DFT results

Within DFT-r2SCAN, the C interstitial at the Si-terminated NiSi2(111)–N-terminated TiN(111) coincidence interphase boundary (1 solute per 0.88 nm², 7:12 surface unit cell match, twist angle 10.9°, TiN strain -2.8% and -2.8%) (remark: not checked against measurements; an idealized interface, with no sites tried inside the TiN; the conductor would break within itself first; the fracture surfaces are metastable) is found to have a free-surface segregation energy from an interstitial site in bulk NiSi2 (negative if bound) (solute on the TiN fracture surface) of -3.35 eV.